freestanding (010)-oriented monoclinic HfO$_2$ (P21/c) thin film with a thickness of 5 cation layers, without adsorbed species | r2SCAN+rVV10 (remark: not checked against measurements; it may have no barrier to the lower form; only metastable) | mean nearest-neighbor cation–anion distance in cation layer 1 from the face with higher E$_{vac}$: 2.078 Å | mean nearest-neighbor cation–anion distance in cation layer 2 from the face with higher E$_{vac}$: 2.128 Å | mean nearest-neighbor cation–anion distance in cation layer 3 from the face with higher E$_{vac}$: 2.123 Å | mean nearest-neighbor cation–anion distance in cation layer 4 from the face with higher E$_{vac}$: 2.122 Å | mean nearest-neighbor cation–anion distance in cation layer 5 from the face with higher E$_{vac}$: 2.051 Å
free-standing (110) slab of tetragonal (P42/nmc) ZrO$_2$ with 6 cation layers, indexed using lattice parameters 3.6, 3.6 and 5.2 Å, applied biaxial strain of -3%, nothing adsorbed | r2SCAN+rVV10 (remark: not checked against measurements; it may have no barrier to the lower form; only metastable) | average bond length in cation layer 1 from the surface (averaged over both surfaces): 2.059 Å | average bond length in cation layer 2 from the surface (averaged over both surfaces): 2.138 Å | average bond length in cation layer 3 from the surface (averaged over both surfaces): 2.151 Å
freestanding (-111)-oriented monoclinic Hf$_{0.5}$Zr$_{0.5}$O$_2$ (P21/c) thin film with a thickness of 5 cation layers, Hf/Zr in alternate layers, double-sided adsorption, 2 H$_2$O per side, cell area 44 Å² | r2SCAN+rVV10 (remark: not checked against measurements; sensitive to the arrangement of H) | mean nearest-neighbor cation–anion distance in cation layer 1 from the face with higher E$_{vac}$: 2.138 Å | mean nearest-neighbor cation–anion distance in cation layer 2 from the face with higher E$_{vac}$: 2.133 Å | mean nearest-neighbor cation–anion distance in cation layer 3 from the face with higher E$_{vac}$: 2.132 Å | mean nearest-neighbor cation–anion distance in cation layer 4 from the face with higher E$_{vac}$: 2.133 Å | mean nearest-neighbor cation–anion distance in cation layer 5 from the face with higher E$_{vac}$: 2.136 Å